Simulation summary

Q: What does anisotropic Eliashberg theory in PBEsol give for tetragonal Ga3ZnNd (#107)?
A: The anisotropic Eliashberg Tc is 0.0 K.